Q: What does r2SCAN+D3(BJ) give for 15R-ZnS (R3m) (remark: doubtful: it includes the strain energy of another functional's geometry)?
A: The E − E(P3m1) is 0.69 meV/atom.

Q: What does r²SCAN give for SiSn (F-43m)?
A: The E − E(P3m1) is 0.87 meV/atom.

Q: What does PET-MAD-S 1.6 (machine-learned potential) give for CuIn3 (P63/mmc)?
A: The E − E(P3m1) is 66.27 meV/atom.

Task: estimate the OFR2 result for 4H-SiC (P63mc) (started as P63mc).
Answer: E − E(P3m1) 0.23 meV/atom

Q: What does HSE06 give for magnesium sulphide (MgS) (P6₃mc, #186) (initial symmetry P63mc) (remark: doubtful: it includes the strain energy of another functional's geometry)?
A: The E − E(P3m1) is -1.97 meV/atom.